Task: estimate the HSE06 hybrid DFT result for a pair made of arsenic incorporated on the nitrogen sublattice and lithium incorporated on the gallium sublattice (As_{N}–Li_{Ga}) in hexagonal GaN (charge -1, spin 1/2, about C3v symmetry, nucleus: Ga with 4 N at 1.89 to 1.97 Å, 3.57 Å from the atom with the most spin, mean of 6 alike) (remark: the isotropic part lacks core polarization).
Answer: ⁶⁹Ga isotropic hyperfine coupling -13.5 MHz and ⁶⁹Ga anisotropic hyperfine parameter b (A∥ = a + 2b) 0.24 MHz

Task: estimate the HSE06 hybrid DFT result for Cl on O's site next to Zn on Ga's site in β-Ga2O3 (C2/m) (charge +1, spin 1/2, on the Ga site with 4 O at a mean 1.84 Å and the O site with 3 Ga at a mean 1.91 Å, about C1 symmetry, nucleus: Ga with 4 O at 1.82 to 1.90 Å, 1.9 Å from the atom with the most spin) (remark: the isotropic part lacks core polarization).
Answer: ⁶⁹Ga isotropic hyperfine coupling -56.9 MHz and ⁶⁹Ga anisotropic hyperfine parameter b (A∥ = a + 2b) -0.87 MHz

Q: What does PBEsol on HSE06 geometries give for Ga on As's site next to Ga on As's site in zinc-blende GaAs (F-43m) (charge -1, spin 1/2, about C1 symmetry, nucleus: Ga with 3 As at 2.45 to 2.53 Å and 1 Ga at 2.54 Å, 2.54 Å from the atom with the most spin) (remark: sensitive to the k-mesh; rough, as it's sensitive to the k-mesh; the isotropic part lacks core polarization)?
A: The ⁶⁹Ga isotropic hyperfine coupling is 84.6 MHz and the ⁶⁹Ga anisotropic hyperfine parameter b (A∥ = a + 2b) is 8.42 MHz.